First-principles data

[PBE] YGe₂ (P6/mmm): calculated density = 5.90 g/cm³, energy above the convex hull of competing phases = 145 meV atom⁻¹, atomisation energy per atom = 4.39 eV/atom, density of states at the Fermi level = 0.48 per eV per atom
[r²SCAN] monoclinic ScNa₃F₆: calculated density = 2.94 g/cm³, energy above the convex hull of competing phases = -19 meV atom⁻¹, atomisation energy per atom = 4.77 eV/atom [measured: density = 2.87 g/cm³ (β, X-ray density, X-ray diffraction)]
[r²SCAN] Pt₂Sc₅ (C2/c): calculated density = 6.69 g/cm³, energy above the convex hull of competing phases = 39 meV atom⁻¹, atomisation energy per atom = 5.36 eV/atom, density of states at the Fermi level = 1.33 per eV per atom
[r2SCAN+rVV10] AuAgBr₄ (I4/mcm): calculated density = 6.41 g/cm³, energy above the convex hull of competing phases = 61 meV atom⁻¹, atomisation energy per atom = 2.38 eV/atom
[r²SCAN] SrKSb (F-43m): calculated density = 3.22 g/cm³, energy above the convex hull of competing phases = 69 meV atom⁻¹, atomisation energy per atom = 2.65 eV/atom
[r²SCAN] K2PdC2 (P-3m1): calculated density = 2.91 g/cm³, atomisation energy per atom = 4.27 eV/atom
[r2SCAN+rVV10] NaLiTeO3 (R3): calculated density = 3.14 g/cm³, atomisation energy per atom = 3.89 eV/atom
[r²SCAN] ScTc2 (Fd-3m): calculated density = 7.92 g/cm³, energy above the convex hull of competing phases = 36 meV atom⁻¹, density of states at the Fermi level = 0.92 per eV per atom